Computed values

crystal & symmetry & system & functional & remark & result \\
\hline
diamond cubic silicon & Fd-3m & Se–H complex (Se_Si–H_i), charge 0, spin 1/2, about C3v symmetry, nucleus: Si with 4 Si at 2.35 to 2.36 Å, 5.84 Å from the atom with the most spin, mean of 3 alike & DD-PBE0 on HSE06 geometries & the cell is far too small for this state & N↑ − N↓ in the atom's Voronoi cell 0.004 electrons \\
β-silicon carbide & - & Mn replacing Si (Mn_Si), 3C polytype, charge 0, spin 3/2, about Cs symmetry, nucleus: Si with 4 C at 1.85 to 1.89 Å, 3.13 Å from the atom with the most spin & HSE06 & - & N↑ − N↓ in the atom's Voronoi cell 0.023 electrons; net s-electron spin within the atom's projector augmented-wave sphere 0.004 electrons; local p-channel spin population (PAW-sphere projection) 0.008 electrons; d contribution to the site's PAW-sphere spin magnetisation 0.003 electrons \\
wz-AlN:Ca,Si with 16.7% Ca and 16.7% Si as percentages of all cation sites & - & (0001) film, -1% biaxial strain, one Al32Ca8Si8N48 SQS, lowest-barrier unconstrained switching path found, 48 f.u. & r2SCAN & not checked against measurements & polarization reversal barrier 68.6 meV per formula unit \\
wurtzite GaN & P63mc & Be on Ga's site next to Be on Ga's site, in its lowest form at each charge & r2SCAN & not checked against measurements & relaxation volume in charge state -1 with the Fermi level at the valence band maximum -10.6 Å^3; defect relaxation volume in charge state -1 at E_F = E_CBM -16.4 Å^3; biaxial strain coefficient of the formation energy ((001) plane, tensile strain positive) in charge state -1, Fermi energy at the valence-band maximum 279 meV/%; strain sensitivity of the defect formation energy under [100] uniaxial tensile stress, signed minimum over orientations (q = -1, Fermi level at VBM) 93 meV/%; max ∂E_form/∂ε for [100] uniaxial stress, tension positive, maximum taken over orientations, charge state q = -1, ε_F = VBM 97 meV/% \\
OH-terminated α-cristobalite SiO2(101) with 4.9 OH nm⁻² as single silanols & - & reaction O-InMe(dmp)* + H2O → O-In(OH)(dmp)* + CH4 (co-reactant's ligand exchange; following O-H* + InMe2(dmp) → O-InMe(dmp)* + CH4; the grafted In is bonded to one O of the surface; dmp = 3-dimethylaminopropyl), 1.63 nm² supercell & r²SCAN+rVV10 & - & calculated band gap of the thin slab before the reaction step (surface states included) 4.76 eV; calculated electronic gap of the thin slab model with its surface states in the TS structure 4.76 eV; calculated gap between the highest occupied and lowest unoccupied levels of the reacted thin slab (surface states included, any gaseous product removed) 5.07 eV \\
Ga interstitial in a-NbN & - & atom relaxed after insertion at the largest voids, unweighted mean over sites & r2SCAN & this method missed its lab check; a learned potential made the glass; other atoms move most in some hops; single hops understate the barrier to diffusion & min E_m (single hop) 2.09 eV \\
a free-standing (101) film of 8 cation layers cut from polar orthorhombic (Pca21) HfO2 & - & polar axis c, with 1 × (O replaced by NH) on each face per 36 Å² cell & HSE06 on r²SCAN+rVV10 geometries & not checked against measurements; the bare film is only metastable; it may have no barrier to the lower form; sensitive to the arrangement of H; only metastable & ionisation energy minus that of the adsorbate-free film (taken from the bulk valence band edge, mean of both sides) -0.54 eV \\
gaseous GaI & - & name: gallium monoiodide & binary-encounter-Bethe (BEB) theory on G0W0 levels//ωB97X-D3(BJ) & not checked against measurements & total electron-impact ionization cross section at 10 eV 0.355 Å²; total electron-impact ionization cross section at 12 eV 1.71 Å²; total electron-impact ionization cross section at 15 eV 3.58 Å²; total electron-impact ionization cross section at 20 eV 5.89 Å²; total electron-impact ionization cross section at 30 eV 8.32 Å²; total electron-impact ionization cross section at 50 eV 9.53 Å² \\
dissociation of Ru(CH3CH(CH2)CH3)Cl3* into RuCl3* and CH3CH(CH2)CH3* on Al/Ru-terminated RuAl(110) & - & - & harmonic transition-state theory on RPBE//rev-vdW-DF2 & - & log10 k_fwd (s⁻¹) at 200 °C 6.8; log10 k_fwd (s⁻¹) at 300 °C 8.0; log10 k_fwd (s⁻¹) at 400 °C 8.9; log10 of the reverse reaction rate per site in s⁻¹ at unit coverages and 300 °C 11.1 \\
the reaction MoH2Cp2* → MoH2(Cp)* + (Cp)* on Mo(321) & - & - & optB88-vdW//rev-vdW-DF2 & the same calculation in rev-vdW-DF2 missed its lab check; an adsorbate's ring lies on the surface, and has nearly left its metal; the saddle has no imaginary mode on a rigid slab; it probably has a faster way to split; the top lies below the separated reactants or products & transition-state energy relative to the adsorbed reactant -0.02 eV \\
AlN(10-10) surface with each top-layer Al capped by one NH2 and each top-layer N by one H & - & band of the Al-N stretch of NH2 bonded to Al and Hf (mixed with the antisymmetric Al-N stretch of NH bonded to three Al; one mode per cell) at the reacting site after the step N-H* + HfCl4 → N-HfCl3* + HCl, cell area 0.9 nm² & HSE06-D3(BJ) & the product may have lower forms & average length of the bonds undergoing the stretching vibration 1.898 angstrom \\
bixbyite indium oxide & - & Ag replacing In (Ag_In), on In bonded to 6 O at 2.18 Å on average, magnetization 0 μB per cell at charge +2 and 1 μB per cell at charge +1 & HSE06 & a lower electronic state was found; the host also self-traps holes; such energies were too low in their lab check & vertical absorption energy for exciting a valence band electron to the defect at charge +2 1.47 eV \\
interstitial H near the GeO2/Ge(110) interface & - & distance to interface 2 = 4.8 Å, in a-GeO2, CN(O) = 1 at q = +1, CN(O) = 1 at q = -1 & HSE06 & one site in one model; a metastable level; the H stays a proton, with its electrons on the stack's own atoms; its depth differs with its charge; this method missed its lab check & configuration-coordinate difference ΔQ between the 0 and -1 charge states 11.5 amu^½ Å \\
Ga2O3 (amorphous) & - & Ga atom (bonded to 5 O; 3.19 Å from the defect) at an O vacancy holding one H (charge +1; as H on metal; the missing O was bonded to 3 Ga; nearest metals Ga at 1.9 Å, Ga at 2.1 Å, Ga at 2.1 Å, Ga at 3.0 Å and Ga at 3.2 Å) & LAK on r²SCAN geometries & such values missed their lab check; a learned potential made the glass & C_Q(⁷¹Ga) 16.9 MHz \\
CoCp2 adsorbed on fluorinated monoclinic ZrO2(-111), with 18.0 F per nm² & - & coverage 0.75 per nm², intact & RPBE-D3//r²SCAN+rVV10 & not checked against measurements; the gap nearly closes, so it's sensitive to the cell and method; the surface is metastable, as it has a lower form; a bond of the surface opens & adsorption energy (negative if bound) -1.45 eV \\
initially bare Si-Co-Si-trilayer-terminated CoSi2(111) after adsorption of 12.8 N per nm² & - & reaction NH3(g) → N(surface) + 3/2 H2(g), 1.10 nm² surface cell & RPBE//r²SCAN+rVV10 & not checked against measurements; a rebuilt layer, which a real surface needn't reach & average reaction energy from zero to this coverage 0.02 eV \\
RuTi & Pm-3m & Re replacing Ru (Re_Ru) & PBEsol on r²SCAN geometries & not checked against measurements & defect formation energy of dissolved Re, chemical potentials fixed by bulk Re and bulk Ru 0.45 eV \\
Ti-doped 2H-WS2 (P63/mmc) with 4.17% of W sites substituted (7.7×10²⁰ cm⁻³) & - & periodically doped bulk layered solid, neutral dopants, cell held at the pristine r2SCAN+rVV10 size and shape, no spin-orbit interaction & TASK on r²SCAN+rVV10 geometries & not checked against measurements; its carriers just fill a band of the ordered array, and might be free in a random alloy & energy of the conduction valley at 0.25 of the way from K to H relative to the band edge in the undoped host 0.022 eV; variation with doping of E_c − E_CBM for the valley at 0.25 of the way from K to H 0.016 eV \\
Mo2C & Pbcn & Os on Mo's site & RPBE on r²SCAN geometries & not checked against measurements & defect formation energy of dissolved Os, chemical potentials fixed by bulk Os and bulk Mo 1.15 eV \\
a shorted capacitor of polar (Pca21) Hf0.5Zr0.5O2 (001) between TiC(110) electrodes & - & 8 cation planes thick, ordered alloy, rock-salt TiC strained to fit the film, single domain, polarization counted from cubic fluorite & TASK on r²SCAN+rVV10 geometries & the same calculation in HSE06 missed its lab check; an electrode reconstructed; an interface reacted & conduction-band offset from the electrode Fermi level (P away from the interface) 2.11 eV; Φ_n (P pointing toward the interface) 1.41 eV; p-type SBH (polarization away from the interface) 3.24 eV; hole Schottky barrier height with polarization pointing toward the interface 3.93 eV \\
Si–O bond cleavage in water of the SiON model cluster Si(NH2)3–OSiH3 by F⁻ accompanied by NH4⁺ & - & explicit solvation by 3 extra waters, 1 molar etchant in preassociated form, associative channel & ωB97M-V/SMD//B3LYP-D4 & this method missed its lab check & electronic energy ΔE of the third reaction intermediate (adduct) measured from the separated reactants -109.2 kJ mol⁻¹; ΔE_elec of TS4 (Si–O cleavage) vs. separated reactants -38.0 kJ mol⁻¹; ΔE_el(separated reactants → product complex) -76.8 kJ mol⁻¹ \\
amorphous InGaZnO_x (In/Ga/Zn molar ratio 1/1/4) & - & In atom (bonded to 5 O; 3.45 Å from the defect) at interstitial H (charge -1; as H on metal; nearest metals Zn at 1.8 Å, Ga at 1.8 Å, Zn at 2.2 Å, Zn at 2.5 Å and Zn at 2.7 Å) & r2SCAN & such values missed their lab check, which had only other elements; a learned potential made the glass; usually not the lowest form at this charge & quadrupole coupling constant C_Q of ¹¹⁵In 276 MHz; EFG tensor asymmetry 0.73 \\
the aqueous cleavage of the Si-P bond of SiH2(OH)-PH2 (a cluster model of phosphorus-doped silicon) by water (helped by H3PO4) & - & 3 further explicit waters, etchant at 1 mol/L, associative path & B3LYP-D4/C-PCM & this method missed its lab check & increase in Gibbs energy at 25 °C across the pair of points setting the barrier in ωB97M-V 55.2 kJ mol⁻¹ \\
orthorhombic (Pca2_1) HfO2(001) ferroelectric capacitor with Ti-terminated TiN(111) electrodes at zero bias & - & 8 cation planes thick, rock-salt TiN strained to fit the film, abrupt single-domain model, polarization counted from cubic fluorite, with 1/2 O removed and 1/2 F added for each outermost cation at its top interface, polarized toward the top interface & r²SCAN+rVV10 & the same calculation in HSE06 missed its lab check & conduction-band offset from the electrode Fermi level (P away from the interface) 1.09 eV; Φ_n (P pointing toward the interface) 0.97 eV; p-type SBH (polarization away from the interface) 3.86 eV; hole Schottky barrier height with polarization pointing toward the interface 3.99 eV \\